According to DD-RSH-CAM, a substitutional silver impurity at the germanium site (AgGe) in cristobalite-like GeSe₂ (space group No. 122) (remark: this charge state isn't settled) has a distance from the Ag atom to its nearest neighbour, Se (charge -3) of 2.64 Å and a displacement of the Ag atom from the lattice site (charge -3) of 0.02 Å.